Q: What does r2SCAN give for Ti3Mn2N (R32)?
A: The bulk modulus is 136 GPa.

Task: estimate the r2SCAN+rVV10 result for Sb₂F₇ (No. 11).
Answer: net moment 0.0 μB/atom

Task: estimate the r2SCAN result for YGaMoO₆ (No. 14).
Answer: calculated band gap 4.3 eV

Q: What does r2SCAN give for W₄Tc (110) (No. 87)?
A: The surface energy is 3.6 J/m2.